{"formula": "Si(111), with one H on each top Si atom, then modified (H replaced by Br: 5.2 per nm²)", "case": "recoil ejection of SiBr from the surface, kick along the outward normal to the group SiBr as a whole, which has 3 Si-Si bonds to the surface and whose Si lies 2.23 Å below the highest atom, 1.15 nm² cell at 0 K", "xc": "PBEsol on r2SCAN geometries", "remark": "the same calculation in r2SCAN missed its lab check on differences between elements' cohesive energies", "E_removal (neutral SiBr to infinite separation, unrelaxed) [eV]": 5.98}